Simulation summary

We ran HSE06 on r²SCAN geometries on an O atom (bonded to 4 Zn at 1.88 to 2.06 Å) in low-density amorphous InGaZnO4 (4.75 g/cm³) (defect-free, quenched sample 1) (remark: such values missed their lab check; a learned potential made the glass) and found that its ¹⁷O NMR quadrupolar coupling parameter C_Q is -2.33 MHz.